Calculated properties

Task: estimate the r2SCAN with spin-orbit coupling result for B2AsP (R3m).
Answer: ΔE_valley (VBM, r2SCAN) 0.000 meV